Calculated properties

[transition-state theory on RPBE with r²SCAN+rVV10's prefactor] single Pd adatom at a square-microfacet (A-type) step on the Ag(111) surface (remark: the same calculation in r2SCAN+rVV10 missed its lab check on barriers; the prefactor is assumed, and may be tenfold off; only a scale, as the barrier is under 3 kT): frequency per pathway of exchange descent at the step edge at 400 °C = 1e+11 s⁻¹
[transition-state theory on r²SCAN+rVV10 with PBEsol's prefactor] Ti/V(110), single adatom at a close-packed step (remark: this method missed its lab check on barriers; the prefactor is assumed, and may be tenfold off): frequency per pathway of exchange descent at the step edge at 25 °C = 0.22 s⁻¹, frequency per pathway of exchange descent at the step edge at 100 °C = 100 s⁻¹, frequency per pathway of exchange descent at the step edge at 250 °C = 110000 s⁻¹, frequency per pathway of exchange descent at the step edge at 400 °C = 5.1e+06 s⁻¹
[transition-state theory on PBEsol] single Fe adatom at a square-microfacet (A-type) step on the Pd(111) surface (remark: the same calculation in r2SCAN+rVV10 missed its lab check on barriers; the adatom is metastable, as it's lower once it enters or rearranges the surface; the prefactor is assumed, and may be tenfold off; only a scale, as the barrier is under 3 kT): frequency per pathway of exchange descent at the step edge at 250 °C = 2.5e+11 s⁻¹, frequency per pathway of exchange descent at the step edge at 400 °C = 4.4e+11 s⁻¹
[transition-state theory on PBEsol] Hf/Ta(110), single adatom at a close-packed step (remark: the same calculation in r2SCAN+rVV10 missed its lab check on barriers; the prefactor is assumed, and may be tenfold off): frequency per pathway of exchange descent at the step edge at 25 °C = 390 s⁻¹, frequency per pathway of exchange descent at the step edge at 100 °C = 33000 s⁻¹, frequency per pathway of exchange descent at the step edge at 250 °C = 5e+06 s⁻¹, frequency per pathway of exchange descent at the step edge at 400 °C = 8.1e+07 s⁻¹
[transition-state theory on RPBE with PBEsol's prefactor] a single Ag adatom at a B step (with a triangular microfacet) of Hf(0001) (remark: the same calculation in r2SCAN+rVV10 missed its lab check on barriers; the prefactor is assumed, and may be tenfold off): frequency per pathway of exchange descent at the step edge at 25 °C = 0.00058 s⁻¹, frequency per pathway of exchange descent at the step edge at 100 °C = 0.71 s⁻¹, frequency per pathway of exchange descent at the step edge at 250 °C = 2400 s⁻¹, frequency per pathway of exchange descent at the step edge at 400 °C = 210000 s⁻¹
[transition-state theory on r²SCAN+rVV10 with PBEsol's prefactor] single Mg adatom at a square-microfacet (A-type) step on the Ti(0001) surface (remark: this method missed its lab check on barriers; the prefactor is assumed, and may be tenfold off): frequency per pathway of exchange descent at the step edge at 25 °C = 0.00036 s⁻¹, frequency per pathway of exchange descent at the step edge at 100 °C = 0.58 s⁻¹, frequency per pathway of exchange descent at the step edge at 250 °C = 2600 s⁻¹, frequency per pathway of exchange descent at the step edge at 400 °C = 280000 s⁻¹